Calculated properties

Q: What does PBE give for rhombohedral NbTiCN (space group R3m)?
A: The density of states within about 0.2 eV of the Fermi level is 0.337 states/eV per atom and the mean Fermi velocity is 6.475 10⁵ m/s.

Task: estimate the LDA result for the (100) surface of NiCo2Si6 (space group Immm) (7.5 Å film).
Answer: density of states within about 0.2 eV of the Fermi level 0.527 states/eV per atom

Task: estimate the LDA result for a thin (001)-oriented layer of AlNi (about 10 Å thick, orientation given in the ordered crystal's axes, with tin in place of the outermost aluminum).
Answer: density of states within about 0.2 eV of the Fermi level 0.548 states/eV per atom

Task: estimate the WC result for the (001) face of TiN (slab thickness = 19.1 Å).
Answer: density of states within about 0.2 eV of the Fermi level 0.411 states/eV per atom